DFT results

| Crystal | Space group | Method | Result |
|---|---|---|---|
| LaCeSi | I4/mmm | DFT (r2SCAN) | NN Ce–Si separation 3.12 Å; NN La–Si separation 3.24 Å |
| double perovskite Sr2YbIrO6 | - | DFT (r2SCAN) | NN Ir–O separation 1.95 Å; NN Yb–O separation 2.18 Å; NN Sr–O separation 2.54 Å |
| Hg2CrPaO6 | R-3 | r²SCAN+U | electron band mass 0.64 m0 |
| Sc3BiSb2 | C2/c | r²SCAN+rVV10 | CIELAB lightness 73; redness (a*) 1; b* -1; CIE 1976 a,b chroma 1 |
| SrCa2LaRu | P4/mmm | DFT (r2SCAN) | formation energy from the elements -0.05 eV atom⁻¹ |
| BaScTe2F | P4/mmm | r²SCAN+rVV10 | electron DOS effective mass 0.45 m0; effective density of states in the conduction band at 300 K 7.7e+18 cm⁻³; gap to the next-higher conduction band 0.64 eV; mh* 0.34 m0; valence band DOS mass 0.36 m0; valence band effective density of states Nv at 300 K 5.4e+18 cm⁻³ |
| La2InF2 | I4/mmm | DFT (r2SCAN) | NN La–F separation 2.55 Å; NN La–In separation 3.44 Å |
| K7US6 | R3 | r²SCAN+rVV10 | electron mass m* in the basal (ab) plane 6.5 m0; electron effective mass me* along the c direction 15 m0 |